First-principles data

formula; symmetry; system; method; defect formation energy [eV]
monoclinic TiNiSi4; C2/m; neutral Ti antisite on the Ni site, supercell size: 36 atoms, reference: pure elements; GGA-PBEsol; 2.20